At the r2SCAN meta-GGA level, an In atom (bonded to 5 O and 1 H; to 5 O without the defect; 1.94 Å from the defect) at interstitial H (charge -1; as H on metal; nearest metals Zn at 1.7 Å, In at 1.9 Å, Ga at 2.9 Å, In at 3.1 Å and Ga at 3.5 Å) in a-InGaZnO$_{4}$ cooled at a rate of 270 × 10¹² K/s (remark: not checked against measurements; a learned potential made the glass; usually not the lowest form at this charge; includes a lasting rearrangement of the glass; without the cell's charged background, about 0.2 eV higher per unit of positive charge; with the core hole its sign may differ) shows an In 1s binding energy shift in the initial-state approximation, relative to the In mean in the pristine film of 0.10 eV and an In 1s binding energy shift in the initial-state approximation, relative to the same atom without the defect of -0.27 eV.